Calculated properties

Compound; Case; Method; Remark; Core-level Al 2p3/2 binding energy (from the vacuum level of the adsorbate-free surface, calibrated to one measured line) [eV]
Al2O3 (amorphous, 7.2 surface F per nm²); "surface Al atom (bonded to 5 O, and to F of the adsorbate; 5.5 Å below the adsorbate-free surface's top heavy atom) beside reacted HF (split into F (on Al) and H (on O)), adsorbate coverage of 0.90 per nm²"; PBEsol ΔSCF on r2SCAN+rVV10 geometries; "its lab check passed, but had no case like this; one small patch, and a learned potential made the glass; the surface is metastable, as it has a lower form; its calibration, in a metal, may not carry over; other products may be lower"; 80.90